Compound & Theory & Remark & TS Mo···N distance (bond cleavage) [angstrom] & Magnitude of the imaginary vibrational wavenumber at the saddle point, slab kept rigid [1/cm] & Transition-state net Bader charge of the adsorbate [e] & Zero-point energy contribution to the forward activation barrier [eV] \\
\hline
the reaction MoO(NH2)Cl4* → MoOCl4* + NH2* on Mo/N-terminated β-Mo2N(001) & rev-vdW-DF2 & the barrier may be too low, as DFT didn't follow the whole path & 2.48 & 142 & -2.38 & -0.02 \\